Calculated properties

DFT-PBE predicts that SbAlNP (R3m) has a DOS near E$_{F}$ (about ±0.2 eV) of 0.229 states/eV per atom and an average v$_{F}$ of 12.59 10⁵ m/s.
DFT (r2SCAN) predicts that VAl$_{2}$ (P6/mmm) has a DOS near E$_{F}$ (about ±0.2 eV) of 0.907 states/eV per atom and an average v$_{F}$ of 2.425 10⁵ m/s.